DFT results

Formula	Symmetry	Case	Theory	Remark	Highest zone-center phonon frequency [cm-1]
GeMgO4Pb	Pmc2_1, orthorhombic	at the lattice parameters of CdPbGeO4	r2SCAN meta-GGA	without LO-TO splitting	560
Mo2Nb	Cmcm, orthorhombic	-	r2SCAN meta-GGA	without LO-TO splitting	262
L21 AlCo2Mn	-	-	HSE06 hybrid DFT	doubtful; without LO-TO splitting	291
AlMo3Nb3Ta	R3, rhombohedral	-	DFT (PBEsol)	without LO-TO splitting	314
ScZn2	P-3m1, trigonal	-	HSE06 hybrid DFT	without LO-TO splitting	248
Fe2TaZr	P4/mmm, tetragonal	-	PET-OMat-S (machine-learned potential)	without LO-TO splitting	228
GeMg2Se6Si	R3, rhombohedral	-	PET-OMAD-S (machine-learned potential)	without LO-TO splitting	342
HfN2Sc	P6_3/mmc, hexagonal	-	MACE-MPA-0 (machine-learned potential)	without LO-TO splitting	586
TaNb2MoP4	Pmm2	-	DFT (PBEsol)	without LO-TO splitting	413
KSnH	Ama2	-1% biaxial strain in the (001) plane	HSE06 hybrid DFT	without LO-TO splitting	1543
Ga6InP4Sb3	Cm, monoclinic	at the lattice parameters of InGa6As4Sb3	r2SCAN meta-GGA	without LO-TO splitting	327
AgBrCl3In	P1, triclinic	-	DFT-LDA	without LO-TO splitting	314
Zr3Nb2MoN6	P3m1	-	MACE-MPA-0 (machine-learned potential)	without LO-TO splitting	595
MgY2Au	P4/mmm	-	HSE06 hybrid DFT	without LO-TO splitting	230
Cd2HgSn2Te5	Imm2, orthorhombic	-	PET-OMAD-S (machine-learned potential)	without LO-TO splitting	118
Co2Si	Fm-3m	+2% biaxial strain in the (001) plane, other dimensions held	PET-OMat-S (machine-learned potential)	without LO-TO splitting	391